Simulation summary

| Compound | Case | Functional | Remark | Result |
|---|---|---|---|---|
| SrTiO₃ perovskite | (110) film at 0% biaxial strain, space group Cm, pseudocubic axes a ≤ b, single domain at 0 K and fixed strain | DFT-LDA | the same calculation in r2SCAN+rVV10 missed its lab check; functionals disagree on how polar it is; the cell is polar, so this may be a frozen ferroelectric's response; its symmetry isn't settled; omits the quantum motion that keeps real SrTiO3 non-polar | cross-plane relative permittivity εr from the D–E chord between ±1 MV/cm 237; out-of-plane induced polarization at 1 MV/cm (stiffer sense) 20.65 μC/cm2; volumetric energy storage density (ESD) at 1 MV/cm across the film thickness in the stiffer bias polarity 7.74 J/cm³ |
| TiO₂ (rutile) | film orientation: (111), strain: 50% of full match to RuO₂, space group: C2/m, axes: ideal rutile cell with a ≤ b, single domain, temperature: 0 K, fixed strain | r²SCAN+rVV10 with PBEsol's Born charges and ε∞ | this method missed its lab check; its symmetry isn't settled; undoped rutile TiO2 comes out much too soft | cross-plane relative permittivity εr from the D–E chord between ±1 MV/cm 282; out-of-plane polarization change ΔP⊥ under an applied field of 1 MV/cm 24.91 μC/cm2; electrostatic energy density stored at 1 MV/cm along the film normal 10.78 J/cm³ |
| rutile cell of 8 TiO₂ formula units with 2 Ti replaced with Y and 1 O atom removed | most stable configuration found, (001)-oriented film, +2% in-plane biaxial strain, Imm2 symmetry, axes of the ideal rutile cell (a ≤ b), monodomain at 0 K and fixed strain | DFT-LDA | the same calculation in r2SCAN+rVV10 missed its lab check; undoped rutile TiO2 comes out much too soft | cross-plane relative permittivity εr from the D–E chord between ±1 MV/cm 35.4; out-of-plane polarization change ΔP⊥ under an applied field of 1 MV/cm 3.05 μC/cm2; electrostatic energy density stored at 1 MV/cm along the film normal 1.52 J/cm³ |
| TiO₂ (rutile) | (111) film at 0% biaxial strain, space group I212121, the ideal rutile cell's axes a ≤ b, single domain at 0 K and fixed strain | DFT (PBEsol) | the same calculation in r2SCAN+rVV10 missed its lab check; its symmetry isn't settled; undoped rutile TiO2 comes out much too soft | cross-plane relative permittivity εr from the D–E chord between ±1 MV/cm 335; out-of-plane polarization change ΔP⊥ under an applied field of 1 MV/cm 29.54 μC/cm2; electrostatic energy density stored at 1 MV/cm along the film normal 9.85 J/cm³ |